LiAuSe2 in C2/m | r2SCAN+rVV10 | calculated band-gap energy: 0.0 eV
IrInCoS4 in Imma | r2SCAN+rVV10 | calculated band-gap energy: 0.0 eV
lithium aluminium hydride (LiAlH4) in Cmmm | r2SCANh | calculated band-gap energy: 3.7 eV
Cs3BaSrAu4Bi in R3m | HSE06 with spin-orbit coupling | calculated band-gap energy: 0.0 eV
Sr4O6S2 in C222 | r2SCAN meta-GGA | calculated band-gap energy: 2.4 eV
ScGa2N3 in Cmc21 | r2SCAN meta-GGA | calculated band-gap energy: 2.9 eV
RhBaF5 in P2_1/c, no spin | r2SCAN meta-GGA | calculated band-gap energy: 2.4 eV
Fe6Ca2O11 in R-3m | HSE06 hybrid DFT | calculated band-gap energy: 4.1 eV
LaNbF7 in P21/c | HSE06+D3 | calculated band-gap energy: 3.9 eV
Ge2ON2 in Cc | HSE06 hybrid DFT | calculated band-gap energy: 3.2 eV
V4Ga2S7 in R3m | HSE06 hybrid DFT | calculated band-gap energy: 1.4 eV
AlMgLaTe4 in I-4 | DD-r2SCANH with spin-orbit coupling | calculated band-gap energy: 1.8 eV
Be4As2S in P4_2/nmc | HSE06 hybrid DFT | calculated band-gap energy: 1.2 eV
AgTmKO2 in R-3m | r2SCAN meta-GGA (remark: 4f levels left out) | calculated band-gap energy: 0.0 eV
B4O3N2 in Fdd2 | HSE06 hybrid DFT | calculated band-gap energy: 6.0 eV
Ti3Na2F8 in C2/m | r2SCAN+U | calculated band-gap energy: 1.3 eV
Be2SiON2 in P6_3mc | r2SCAN meta-GGA | calculated band-gap energy: 6.0 eV
zinc orthophosphate (Zn3(PO4)2) in P2_1/c | r2SCAN meta-GGA | calculated band-gap energy: 4.2 eV
Ga3As2P in Imm2 | HSE06 hybrid DFT | calculated band-gap energy: 1.7 eV
β-tin, no spin | r2SCAN+rVV10 | calculated band-gap energy: 0.0 eV [experimental value: Sn (I41/amd): band gap 0 eV (a metal, no gap)]
CuRhS2O8 in C2/m | r2SCAN meta-GGA | calculated band-gap energy: 0.0 eV
ZrAlScSe5 in Pm | r2SCAN+rVV10 | calculated band-gap energy: 0.5 eV
TlCd5O(OH)6F5 in Pm | an optimally tuned hybrid with spin-orbit coupling | calculated band-gap energy: 3.2 eV
WSnO5 in Cmcm | r2SCAN+rVV10 | calculated band-gap energy: 2.8 eV
Cu3O2 in I4_1/amd | r2SCAN+U | calculated band-gap energy: 0.4 eV
lithium aluminum telluride (LiAlTe2) in I-42d | HSE06 hybrid DFT | calculated band-gap energy: 3.1 eV
CuAg2PS4 in I-4 | HSE06 hybrid DFT | calculated band-gap energy: 2.3 eV
RuAl3O6 in P2/c | r2SCAN meta-GGA | calculated band-gap energy: 0.1 eV
Al2IrO5 in C2/c | r2SCAN meta-GGA | calculated band-gap energy: 0.6 eV
ReInBaO6 in P-31c | r2SCANh | calculated band-gap energy: 2.7 eV
WMn2O7 in C2/c | r2SCAN+U+rVV10 | calculated band-gap energy: 1.8 eV
AlMg2NaS4 in I-4 | HSE06 hybrid DFT | calculated band-gap energy: 4.2 eV